Computed values

Crystal & Space group & Theory & Volume [Å3/atom] \\
\hline
tetragonal Y$_4$SiSe$_3$ & I4/mmm, tetragonal & r2SCAN & 24.3 \\
hexagonal NiWP$_2$ & P6$_3$/mmc, hexagonal & r2SCAN & 13.4 \\
tetragonal Pt$_3$CaP & P4/nmm, tetragonal & r2SCAN & 17.6 \\
monoclinic Er$_2$OS$_2$ & P2$_1$/c, monoclinic & HSE06 & 18.6 \\